3rd TS of Ti-O scission in TiO2 wet etching (etchant H3PO4, water solvent, cluster model Ti(OH)3-OTi(OH)3), no further explicit waters, etchant at 1 mol/L, a path on which the metal first binds the new group; at this point: Ti-O breaks; B3LYP-D4/C-PCM; Ti-O distance (bond to the leaving group): 2.927 Å; magnitude of the imaginary frequency: 94 cm-1